With r2SCAN meta-GGA, we obtain for O substituting for N in HfZr2N (R-3m) (1 in 7) a substitution energy of -1.68 eV.